Calculated properties

r²SCAN shifted to the HSE06 gap+SOC run on CsBiSe2 [No. 166] finished: RI at 589 nm (polarization ⊥ c) = 3.90, refractive index along the c axis at 589 nm = 3.34
r²SCAN+U shifted to the HSE06 gap run on Sr2NiWO6 [C2/m] finished: refractive index at 589 nm for light polarized along b = 2.18, refractive index (589 nm, nearly ⊥ bc plane) = 2.19, principal index of refraction at λ = 589 nm with vibration direction 3° from c = 2.20
r²SCAN shifted to the HSE06 gap run on CaPd3O6 [No. 65] finished: real part of the refractive index for E ∥ a at 589 nm = 3.89, refractive index at 589 nm for light polarized along b = 4.00, refractive index along the c axis at 589 nm = 3.88
r²SCAN+U+rVV10 shifted to the HSE06 gap run on Fr2NiCl5 [P4/mmm] finished: RI at 589 nm (polarization ⊥ c) = 1.93, refractive index along the c axis at 589 nm = 1.84
r²SCAN+rVV10 shifted to the HSE06 gap run on C26H16N4O4 [No. 2] finished: refractive index n at 58° from [100] (λ = 589 nm) = 1.77, refractive index n at 45° from [100] (λ = 589 nm) = 2.09, principal index of refraction at λ = 589 nm with vibration direction 31° from c = 2.39
r²SCAN+rVV10 shifted to the HSE06 gap run on trigonal Ge2Sb2Te5 finished: RI at 589 nm (polarization ⊥ c) = 5.03, refractive index along the c axis at 589 nm = 5.11 [measured: Ge2Sb2Te5 (hexagonal, P-3m1): refractive index = 3.9 (film, at 650 nm)]
r²SCAN shifted to the HSE06 gap run on Ca3Y3AgS8 [No. 166] finished: RI at 589 nm (polarization ⊥ c) = 2.50, refractive index along the c axis at 589 nm = 2.44
r²SCAN+rVV10 shifted to the HSE06 gap run on C4H14F4N2O2V [No. 2] finished: refractive index n at 25° from [010] (λ = 589 nm) = 1.55, principal index of refraction at λ = 589 nm with vibration direction 42° from c = 1.56, refractive index n at 15° from [100] (λ = 589 nm) = 1.65
r²SCAN shifted to the HSE06 gap run on CsSb(PO4)2 [No. 148] finished: RI at 589 nm (polarization ⊥ c) = 1.62, refractive index along the c axis at 589 nm = 1.67
r²SCAN shifted to the HSE06 gap run on K2Pd3US6 [No. 69] finished: real part of the refractive index for E ∥ a at 589 nm = 2.43, refractive index at 589 nm for light polarized along b = 2.49, refractive index along the c axis at 589 nm = 2.51
r²SCAN shifted to the HSE06 gap+SOC run on Cs2LaBiS4 [No. 10] finished: principal refractive index at 589 nm (axis nearly normal to the ab plane) = 2.58, refractive index n at 5° from [100] (λ = 589 nm) = 2.80, refractive index at 589 nm for light polarized along b = 2.87
r²SCAN shifted to the HSE06 gap run on CdPuF5 [No. 15] finished: refractive index at 589 nm for light polarized along b = 1.51, principal index of refraction at λ = 589 nm with vibration direction 3° from c = 1.52, refractive index (589 nm, nearly ⊥ bc plane) = 1.53
r²SCAN+rVV10 shifted to the HSE06 gap run on NdBr3 [Cmcm] finished: real part of the refractive index for E ∥ a at 589 nm = 2.18, refractive index at 589 nm for light polarized along b = 2.07, refractive index along the c axis at 589 nm = 2.14
r²SCAN+rVV10 shifted to the HSE06 gap run on KZnAsCl6 [No. 149] finished: RI at 589 nm (polarization ⊥ c) = 2.02, refractive index along the c axis at 589 nm = 1.97
r²SCAN+rVV10 shifted to the HSE06 gap run on C15H12Cl2N2O3 [No. 9] finished: refractive index n at 16° from [100] (λ = 589 nm) = 1.61, principal index of refraction at λ = 589 nm with vibration direction 21° from c = 2.00, refractive index at 589 nm for light polarized along b = 2.27
r²SCAN+rVV10 shifted to the HSE06 gap run on Fr2Mg2Po3 [No. 12] finished: refractive index at 589 nm for light polarized along b = 2.54, principal index of refraction at λ = 589 nm with vibration direction 51° from c = 2.67, refractive index n at 18° from [100] (λ = 589 nm) = 2.73